Formula & Space group & Functional & Mean atomic volume [Å^3/atom] \\
\hline
In$_6$Sb$_3$Te$_2$Se & C2/m & GAM & 32 \\